crystal & space group & case & method & thickness for an optical density of 3 at 193 nm [nm] & film's refractive index n at 193 nm & film's extinction coefficient k at 193 nm \\
\hline
Ga$_{22}$O$_5$Se$_{23}$ & Cm & gap: HSE06 & r2SCAN with the gap of HSE06, with independent particles & 50 & 2.07 & 2.11 \\